First-principles data

* monoclinic silver nickel oxide (AgNiO2) [#15], (001)-oriented surface, t_film = 7.4 Å: r²SCAN surface energy per unit area 0.66 J m⁻²